{"compound": "Cl/Si(100)-(2×1) (two Cl per dimer, one on each atom)", "system": "one impact of a neutral 25 eV Ar atom, incident along the normal, on a line that passes 1.91 Å from Si 1.2 Å below the top and 0.14 Å from Si 2.5 Å below the top, slab at 0 K, depths below the host's highest atom, negative above it", "method": "r2SCAN molecular dynamics", "remark": "the slab is thin for this impact; one trajectory, not a mean", "instantaneous penetration depth of the projectile at 557.2 fs [Å]": 3.27}
{"compound": "pristine Pt(111)", "system": "one impact of a neutral 6.8 eV Xe atom, incident at 30° from the normal, on a line that passes 0.92 Å from Pt at the top and 1.86 Å from Pt at the top, slab at 0 K, depths below the host's highest atom, negative above it", "method": "r2SCAN molecular dynamics", "remark": "one trajectory, not a mean", "instantaneous penetration depth of the projectile at 119.8 fs [Å]": -1.64, "instantaneous penetration depth of the projectile at 161.8 fs [Å]": -2.00, "instantaneous penetration depth of the projectile at 197.8 fs [Å]": -2.54, "instantaneous penetration depth of the projectile at 233.8 fs [Å]": -3.11, "instantaneous penetration depth of the projectile at 269.8 fs [Å]": -3.69, "instantaneous penetration depth of the projectile at 305.8 fs [Å]": -4.25}
{"compound": "pristine Cu(111)", "system": "one impact of a neutral 5 eV H atom, incident along the normal, on a line that passes 0.71 Å from Cu at the top and 1.90 Å from Cu at the top, slab at 0 K, depths below the host's highest atom, negative above it", "method": "r2SCAN molecular dynamics", "remark": "one trajectory, not a mean; leaves out the loss to the electrons, which may be larger", "instantaneous penetration depth of the projectile at 0.3 fs [Å]": -2.76, "instantaneous penetration depth of the projectile at 2.2 fs [Å]": -2.13, "instantaneous penetration depth of the projectile at 4 fs [Å]": -1.49, "instantaneous penetration depth of the projectile at 5.8 fs [Å]": -0.87, "instantaneous penetration depth of the projectile at 6.7 fs [Å]": -0.63, "instantaneous penetration depth of the projectile at 8 fs [Å]": -0.46}
{"compound": "bare W(110)", "system": "one impact of a neutral 35 eV Ar atom, incident along the normal, on a line that passes 0.87 Å from W at the top and 0.84 Å from W 2.1 Å below the top, slab at 0 K, depths below the host's highest atom, negative above it", "method": "r2SCAN molecular dynamics", "remark": "one trajectory, not a mean", "instantaneous penetration depth of the projectile at 1 fs [Å]": -4.17, "instantaneous penetration depth of the projectile at 6 fs [Å]": -3.52, "instantaneous penetration depth of the projectile at 11 fs [Å]": -2.87, "instantaneous penetration depth of the projectile at 16 fs [Å]": -2.22, "instantaneous penetration depth of the projectile at 21.3 fs [Å]": -1.58, "instantaneous penetration depth of the projectile at 26.4 fs [Å]": -1.12}